First-principles data

MEAM (force field) gives hcp Pd (P63/mmc) (remark: without LO-TO splitting) an ω_max(Γ) of 191 cm-1. rVV10 predicts that C3H3N3S3 (P-1, No. 2) (2 GPa) (remark: doubtful: the cell may not be fully relaxed; without LO-TO splitting) has an ω_max(Γ) of 3206 cm-1. MACE-MPA-0 (machine-learned potential) predicts that AuCo2InSn4 (P-3m1, No. 164) (remark: without LO-TO splitting) has an ω_max(Γ) of 206 cm-1. DFT-PBEsol gives Y4Ni2ZnGa (R-3m, No. 166) (remark: without LO-TO splitting) an ω_max(Γ) of 182 cm-1. DFT-PBEsol predicts that PbGe3O8 (C2/m, No. 12) (remark: without LO-TO splitting) has an ω_max(Γ) of 760 cm-1. PET-OMAD-S+D3(BJ) (machine-learned potential) predicts that C22H18N2O2S4 (P21/c, No. 14) (2 GPa) (remark: doubtful: it relaxed to a cell whose proportions differ from the given one's by over 8%; without LO-TO splitting) has an ω_max(Γ) of 3119 cm-1. PET-OMat-S (machine-learned potential) predicts that La2CoIn8 (P4/mmm) (remark: without LO-TO splitting) has an ω_max(Γ) of 167 cm-1. DFT-PBEsol predicts that MgAu5Zn2 (I4/mmm) (remark: without LO-TO splitting) has an ω_max(Γ) of 233 cm-1. DFT-PBEsol predicts that Ba2UAg2S5 (C2/m, No. 12) (remark: without LO-TO splitting) has an ω_max(Γ) of 311 cm-1. DFT-r2SCAN gives BeMg3S2Se2 (R3m, No. 160) (remark: without LO-TO splitting) an ω_max(Γ) of 582 cm-1. BEEF-vdW predicts that PtAl4Sn (P4/mmm, No. 123) (remark: without LO-TO splitting) has an ω_max(Γ) of 323 cm-1. DFT-r2SCAN predicts that YRh2GaGe (P4/nmm) (remark: without LO-TO splitting) has an ω_max(Γ) of 278 cm-1.